Computed values

## tetragonal Y<sub>5</sub>Ir<sub>2</sub>Sb (I4/mcm)
SCAN results
density of states N(E) averaged over approximately E<sub>F</sub> ± 0.4 eV: 0.819 states/eV per atom

## monoclinic BiTe<sub>2</sub> (C2/m), two-dimensional (2D) nanosheet, 1 layer
r²SCAN+D3(BJ) results
formation energy from the elements: 0.0 eV atom⁻¹

## tetragonal EuZnSbF (P4/nmm), (101) facet, 7.7 Å film
PBEsol results
nearest-neighbor distance averaged over all atoms: 2.528 Å
slab thickness between the outermost nuclei: 7.469 Å
closest atom–atom distance: 2.356 Å

## rhombohedral Zr<sub>5</sub>Ti<sub>2</sub>N<sub>7</sub> (R-3m)
SevenNet-0 (machine-learned potential) results
formation energy from the elements: -1.7 eV atom⁻¹